According to DFT-LDA, the TlNaF2(11-20) surface in R-3m, No. 166 (3.5 Å thin film) has an electron affinity of 1.90 eV.